Computed values

formula, space group, case, theory, remark, result
rock-salt SnTe, -, "ε = +1.5% along [111], all other strain components zero", TM, -, "energy relative to the unstrained cell 0.946 meV/atom; uniaxial stress, positive in tension 0.809 GPa"
Pt3SSe5, P31m, "ε = +1.5% along [11-20], all other strain components zero", CHGNet 0.3.0+D3(BJ) (machine-learned potential), doubtful: it relaxed to a cell whose proportions differ from the given one's by over 8%, "energy relative to the unstrained cell 1.311 meV/atom; uniaxial stress, positive in tension 1.578 GPa"
Li2O3Si, Cmc2_1, "ε = +3.6% along [010], all other strain components zero", DFT (PBEsol), -, "energy relative to the unstrained cell 4.385 meV/atom; uniaxial stress, positive in tension 4.419 GPa"
NO3Sr2Ta, Immm, biaxially strained by +1.5% in the (001) plane, PET-OMat-S (machine-learned potential), -, "energy relative to the unstrained cell 5.884 meV/atom; mean in-plane stress, positive in tension 4.016 GPa"
ilmenite-type CaO3Sn, -, applied [0001]–[1-100] shear of +1.5%, DFT (PBEsol), -, energy relative to the unstrained cell 0.539 meV/atom; shear stress 0.838 GPa
N4NbTiV2, P4/mmm, biaxially strained by +1% in the (110) plane, PET-MAD-S 1.6 (machine-learned potential), -, "energy relative to the unstrained cell 3.735 meV/atom; mean in-plane stress, positive in tension 6.134 GPa"
tetragonal beta-Bi2O3, -, biaxially strained by +1% in the (001) plane, DFT (PBEsol), -, "energy relative to the unstrained cell 0.291 meV/atom; mean in-plane stress, positive in tension 0.633 GPa"
Al4Ge2La2Ni, I4/mmm, biaxially strained by +1.2% in the (100) plane, PET-OMat-S (machine-learned potential), -, "energy relative to the unstrained cell 2.692 meV/atom; mean in-plane stress, positive in tension 1.804 GPa"
γ-O2Se, -, biaxially strained by -1% in the (001) plane, rev-vdW-DF2, -, "energy relative to the unstrained cell 0.866 meV/atom; mean in-plane stress, positive in tension -0.758 GPa"
MgZnTe2, Pmn21, +1% uniaxial strain along [100], PET-MAD-S 1.6+D3(BJ) (machine-learned potential), -, "energy relative to the unstrained cell 0.449 meV/atom; uniaxial stress, positive in tension 0.466 GPa"
As3Ga8P4Sb, P3m1, "ε = +2% along [11-20], all other strain components zero", DFT (r2SCAN), -, "energy relative to the unstrained cell 3.462 meV/atom; uniaxial stress, positive in tension 2.621 GPa"
Ag2LiPt5, I4/mmm, "+3% biaxial strain parallel to (001), zero out-of-plane strain", PET-MAD-S 1.6 (machine-learned potential), -, "energy relative to the unstrained cell 26.73 meV/atom; mean in-plane stress, positive in tension 8.554 GPa"
AgCaFTe, P4/nmm, +0.5% axial strain in the [001] direction, PET-MAD-S 1.6 (machine-learned potential), -, "energy relative to the unstrained cell 0.081 meV/atom; uniaxial stress, positive in tension 0.244 GPa"
CuGaO2, Pna21, -2.4% uniaxial strain along [001], DFT (r2SCAN), -, "energy relative to the unstrained cell 2.648 meV/atom; uniaxial stress, positive in tension -3.014 GPa; median energy of the optical transitions 4.387 eV"
Cu2O, Imma, +0.5% biaxial strain in the (010) plane, PET-MAD-S 1.6 (machine-learned potential), doubtful: it relaxed to a cell whose proportions differ from the given one's by over 8%, "energy relative to the unstrained cell -0.029 meV/atom; mean in-plane stress, positive in tension -0.038 GPa"
AlAs7Ga6InSb, Cm, -1% axial strain in the [001] direction, PET-OMat-S (machine-learned potential), -, "energy relative to the unstrained cell 0.684 meV/atom; uniaxial stress, positive in tension -0.881 GPa"
O4SiSn, P312, biaxially strained by +1.5% in the (0001) plane, DFT (r2SCAN), -, "energy relative to the unstrained cell 3.854 meV/atom; mean in-plane stress, positive in tension 2.311 GPa"
elpasolite Cl6Cs2NaYb, -, biaxially strained by -1.2% in the (001) plane, DFT (r2SCAN), 4f levels left out, "energy relative to the unstrained cell 1.788 meV/atom; mean in-plane stress, positive in tension -0.674 GPa"
Rb2KAg3Sb2, R-3m, -1% biaxial strain in the (10-10) plane, PET-OMat-S (machine-learned potential), -, "energy relative to the unstrained cell 0.438 meV/atom; mean in-plane stress, positive in tension -0.205 GPa"
Ge3Sn3Si2, Cm, +1.5% biaxial strain in the (001) plane, GFN1-xTB (tight binding), -, "energy relative to the unstrained cell 3.001 meV/atom; mean in-plane stress, positive in tension 1.196 GPa"
rutile F2Mg, P4_2/mnm, biaxially strained by -3% in the (001) plane, r2SCAN+D3(BJ), -, "energy relative to the unstrained cell 14.45 meV/atom; mean in-plane stress, positive in tension -6.952 GPa"
InNbO4, P2/c, +1.6% axial strain in the [100] direction, MACE-MPA-0 (machine-learned potential), -, "energy relative to the unstrained cell 1.365 meV/atom; uniaxial stress, positive in tension 2.195 GPa"
Y2AuPd3, P4mm, "+1.5% uniaxial strain along [100], other dimensions held", DFT (r2SCAN), -, "energy relative to the unstrained cell 1.784 meV/atom; uniaxial stress, positive in tension 1.915 GPa"
Co2Cu5Ni5, C2/m, biaxially strained by -0.75% in the (001) plane, PET-OMat-S (machine-learned potential), -, "energy relative to the unstrained cell 0.809 meV/atom; mean in-plane stress, positive in tension -1.573 GPa"
rock-salt YN, Fm-3m, +1.5% uniaxial strain along [001], DFT (PBEsol), -, "energy relative to the unstrained cell 2.932 meV/atom; uniaxial stress, positive in tension 4.348 GPa"
As2BaCo6, P4/mmm, "+2.4% biaxial strain parallel to (001), zero out-of-plane strain", DFT (PBEsol), doubtful, energy relative to the unstrained cell 9.942 meV/atom
Co5Mn3, Pmm2, biaxially strained by +3% in the (001) plane, MEAM (force field), -, "energy relative to the unstrained cell 15.92 meV/atom; mean in-plane stress, positive in tension 7.240 GPa"
Al2As3Ga4P3, Pm, +3.6% axial strain in the [100] direction, PET-OMat-S (machine-learned potential), -, "energy relative to the unstrained cell 9.863 meV/atom; uniaxial stress, positive in tension 3.933 GPa"
Cr4Ta5, I4/mmm, biaxially strained by -1% in the (110) plane, SevenNet-l3i5 (machine-learned potential), -, "energy relative to the unstrained cell 1.913 meV/atom; mean in-plane stress, positive in tension -2.053 GPa"
UCo2Si2, Fmmm, +3% biaxial strain in the (001) plane, DFT (r2SCAN), doubtful, "energy relative to the unstrained cell 22.70 meV/atom; mean in-plane stress, positive in tension 7.919 GPa"
F6NaRh, R-3, biaxially strained by +0.5% in the (0001) plane, DFT (PBEsol), doubtful: the cell may not be fully relaxed, energy relative to the unstrained cell -0.176 meV/atom
Ga5Al2As5Sb2, R3m, "+4.5% uniaxial strain along [0001], other dimensions held", DFT (PBEsol), -, "energy relative to the unstrained cell 18.22 meV/atom; uniaxial stress, positive in tension 5.228 GPa"